Simulation summary

## Ga2Mg in I4/mmm, no. 139, (110)-oriented surface, t_film = 10.7 Å
hybrid DFT (HSE06) results
work function φ: 3.79 eV